Simulation summary

Calculations on diffusion of the pair of substitutional Zr and a vacancy on Al sites along the Σ5 (310)[001] symmetric tilt grain boundary in CsCl-type IrAl with DFT (r2SCAN) (remark: not checked against measurements) yield a defect segregation energy, E_seg, from the IrAl bulk to the boundary (negative for attraction) of -2.21 eV.